First-principles data

Q: What does DFT-HSE06 give for Ge-site N complexed with H in the vicinity of the Ge(001)–GeO2 interface (4.0 Å into the Ge from interface 1) (remark: one site in one model; a metastable level; this method missed its lab check)?
A: The thermodynamic transition level ε(0/-1) relative to the Ge valence band maximum is 0.62 eV and the thermodynamic transition level ε(-1/-2) relative to the Ge valence band maximum is 0.49 eV.